{"formula": "dimerized Si(100)-(2×1) slab with one Si–OH and one Si–H bond per dimer (all Si–OH on the same side of the row)", "case": "band of the Si-O stretch of OH bonded to Si (one mode per cell) at the reacting site after the step O-H* + Hf(NEtMe)4 → O-Hf(NEtMe)3* + HNEtMe, cell area 1.2 nm²", "xc": "DFT (PBEsol)", "remark": "not checked against measurements; the product may have lower forms", "per-cell infrared absorption intensity for light polarized normal to the surface [km/mol]": 11}
{"formula": "Q³ α-cristobalite SiO2(101) surface (4.9 SiOH nm⁻²)", "case": "band of the O-H stretch of OH bonded to Hf and Si (one mode per cell) at the reacting site after the step O-HfCl3* + NH3 → O-HfCl2(NH2)* + HCl (earlier: HfCl4 binds at O-H and loses Cl as HCl), cell area 1.6 nm²", "xc": "DFT (PBEsol)", "remark": "not checked against measurements; the product may have lower forms", "per-cell infrared absorption intensity for light polarized normal to the surface [km/mol]": 13}